Calculated properties

crystal  case  functional  remark  stable charge with the Fermi level at the VBM of Al0.25Ga0.75N [e]  stable charge with the Fermi level at the CBM of Al0.25Ga0.75N [e]
interstitial H near the interface of SiO2 on the polar faces of Al0.25Ga0.75N  0.0 Å into the amorphous SiO2 from interface 2, the N face, (000-1), of Al0.25Ga0.75N against SiO2, bonded to 1 O at charge +1, bonded to 1 N at charge -1  DFT-r2SCAN  one site in one model; shallow levels aren't counted; the H stays a proton, with its electrons on the stack's own atoms; its depth differs with its charge  1  -1
Ga vacancy near the Si3N4 interface on both polar faces of Al0.25Ga0.75N  at 0.7 Å into Al0.25Ga0.75N off interface 1, the Al0.25Ga0.75N (0001) metal-polar face bordering Si3N4, with bonds to 4 N  TASK  one site in one model; shallow levels aren't counted; includes a wider rearrangement of the stack  3  -3